First-principles data

compound; space group; method; result
CaCo3CuB; P6/mmm; SevenNet-0 (machine-learned potential); "Voigt–Reuss–Hill shear modulus 48.80 GPa; Hill-averaged Young's modulus 130.9 GPa; stiffness matrix element C11 182.8 GPa; stiffness matrix element C12 94.84 GPa; stiffness matrix element C13 113.1 GPa; stiffness matrix element C33 247.9 GPa"
Al6Mn2YLa; Fm-3m; MACE-MPA-0 (machine-learned potential); "Voigt–Reuss–Hill shear modulus 54.54 GPa; Hill-averaged Young's modulus 136.3 GPa; stiffness matrix element C11 222.8 GPa; stiffness matrix element C12 24.60 GPa; stiffness matrix element C44 35.73 GPa; isotropic Poisson ratio (VRH) 0.249"
TaNb2TiSi4; Pmm2; PET-OMAD-S (machine-learned potential); "Voigt–Reuss–Hill shear modulus 70.41 GPa; Hill-averaged Young's modulus 184.6 GPa; isotropic Poisson ratio (VRH) 0.311; longitudinal acoustic velocity (polycrystalline average) 6.007 km/s; isotropic aggregate VS 3.147 km/s; Debye temperature from elastic wave velocities 421.4 K"
Sc5Al3; I4/mcm; PET-OMat-S (machine-learned potential); "Voigt–Reuss–Hill shear modulus 32.07 GPa; Hill-averaged Young's modulus 82.69 GPa; stiffness matrix element C11 134.8 GPa; stiffness matrix element C12 47.01 GPa; stiffness matrix element C13 33.00 GPa; stiffness matrix element C33 101.8 GPa"